compound & symmetry & case & method & remark & result \\
\hline
Cd3HgTe4 & Pm & - & SevenNet-l3i5 (machine-learned potential) & - & lowest zone-center optical phonon frequency (negative if imaginary) 20.31 cm⁻¹ \\
Mo2SSe2Te & Pm & - & SevenNet-l3i5+D3(BJ) (machine-learned potential) & - & lowest zone-center optical phonon frequency (negative if imaginary) 82.55 cm⁻¹ \\
Ca3LaFe4C4 & I4mm & -1% biaxial strain in the (100) plane & SevenNet-0 (machine-learned potential) & - & lowest zone-center optical phonon frequency (negative if imaginary) 64.56 cm⁻¹ \\
RbBa2O6At & R-3 & - & GGA-PBEsol & - & lowest zone-center optical phonon frequency (negative if imaginary) 70.61 cm⁻¹; orientationally averaged electronic relative permittivity ε_r,∞ 3.856; directionally averaged long-wavelength refractive index 1.964; birefringence Δn (n_e − n_o) -0.002 \\
BaLaNO & R3m & - & PET-OMat-S (machine-learned potential) & - & lowest zone-center optical phonon frequency (negative if imaginary) 56.39 cm⁻¹ \\
TiCuAl2 & Imm2 & on the lattice of CoCuAl2 & GAM & doubtful: it relaxed to a cell whose proportions differ from the given one's by over 8% & lowest zone-center optical phonon frequency (negative if imaginary) 193.0 cm⁻¹ \\
Sn5Pb4Si3 & P3m1 & - & GGA-PBEsol & - & lowest zone-center optical phonon frequency (negative if imaginary) 15.89 cm⁻¹ \\
RbWF6 & R-3 & - & DFT-LDA & doubtful: the cells may be in different spin or electronic states, so their differences needn't come from the stated change & lowest zone-center optical phonon frequency (negative if imaginary) 93.15 cm⁻¹ \\
Zn3In2O6 & R3m & +3% biaxial strain in the (0001) plane & r²SCAN & - & lowest zone-center optical phonon frequency (negative if imaginary) 57.11 cm⁻¹ \\
La3CdAl3Ge2 & P-62m & - & GGA-PBEsol & - & lowest zone-center optical phonon frequency (negative if imaginary) 61.34 cm⁻¹ \\
NbPd5Zn & P4/mmm & - & GGA-PBEsol & - & lowest zone-center optical phonon frequency (negative if imaginary) 112.2 cm⁻¹; ρ_ph(300 K) in the ab plane 6.136 μΩ-cm; c-axis electron-phonon resistivity at room temperature 12.60 μΩ-cm; total EPC strength λ 0.087; 300 K electron mean free path 34.21 nm \\
KGeO6I & P312 & -1.2% uniaxial strain along [1-100] & r²SCAN & - & lowest zone-center optical phonon frequency (negative if imaginary) 106.9 cm⁻¹; orientationally averaged electronic relative permittivity ε_r,∞ 2.889; directionally averaged long-wavelength refractive index 1.700 \\
HfRh2Cu & P4/mmm & - & optPBE-vdW & - & lowest zone-center optical phonon frequency (negative if imaginary) 114.8 cm⁻¹ \\
ScLiZnAl & F-43m & - & r²SCAN & - & lowest zone-center optical phonon frequency (negative if imaginary) 197.3 cm⁻¹; total EPC strength λ 0.332; 300 K electron mean free path 7.178 nm \\
CaLaAg2 & Fm-3m & - & GGA-PBEsol & - & lowest zone-center optical phonon frequency (negative if imaginary) 59.47 cm⁻¹ \\
Cu2CdSiS2Te2 & C2 & - & HSE & - & lowest zone-center optical phonon frequency (negative if imaginary) 53.48 cm⁻¹ \\
CrCoPt2 & P4/mmm & - & MACE-MPA-0 (machine-learned potential) & - & lowest zone-center optical phonon frequency (negative if imaginary) 104.8 cm⁻¹ \\
Cd2HgMgS4 & Pmm2 & - & MACE-MPA-0 (machine-learned potential) & - & lowest zone-center optical phonon frequency (negative if imaginary) 30.98 cm⁻¹ \\
TaRhNi & P63/mmc & - & HISS & - & lowest zone-center optical phonon frequency (negative if imaginary) 93.39 cm⁻¹ \\
Fe2Pd3Au & P4/mmm & - & HSEsol & doubtful: the run may have ended in a false, metastable or unconverged electronic or spin state & lowest zone-center optical phonon frequency (negative if imaginary) -177.7 cm⁻¹ \\
MoPtNi2 & I-4m2 & - & GGA-PBEsol & - & lowest zone-center optical phonon frequency (negative if imaginary) 159.8 cm⁻¹; ρ_ph(300 K) in the ab plane 18.73 μΩ-cm; c-axis electron-phonon resistivity at room temperature 51.13 μΩ-cm; total EPC strength λ 0.378; 300 K electron mean free path 4.561 nm \\
CdAl2SeTe3 & P1 & on the lattice of ZnAl2SeTe3 & r²SCAN & - & lowest zone-center optical phonon frequency (negative if imaginary) 53.70 cm⁻¹ \\
AsOBr & P4/nmm & - & rev-vdW-DF2 & - & lowest zone-center optical phonon frequency (negative if imaginary) -135.3 cm⁻¹ \\
FeGe2 & P42/mnm & - & r²SCAN & - & lowest zone-center optical phonon frequency (negative if imaginary) 80.21 cm⁻¹ \\